Simulation summary

formula	symmetry	theory	result
K₃BF₆	#87	r2SCAN0	E_f -2.87 eV/atom
AgPbI₃	#11	r2SCAN+rVV10	calculated direct gap Eg^dir 2.81 eV